Task: estimate the LAK on r2SCAN geometries result for an O atom (bonded to 2 In and 1 Zn at 1.97 to 2.07 Å) in reduced-density amorphous InGaZnO4 (ρ = 5.24 g cm⁻³) (sample 7, generated by quenching, no defect introduced) (remark: such values missed their lab check; a learned potential made the glass).
Answer: ¹⁷O C_Q -4.47 MHz